{"compound": "aminated monoclinic HfO2(001), with 3.8 bridging NH2 and 3.8 bridging OH per nm²", "system": "reaction MoO2Cl2 → MoO2Cl* + Cl*, 1.06 nm² cell", "method": "ωB97M-V//r2SCAN+rVV10", "remark": "not checked against measurements; the slab has a lower form", "ΔE_rxn (separated reactants → adsorbed products) [eV]": -1.65}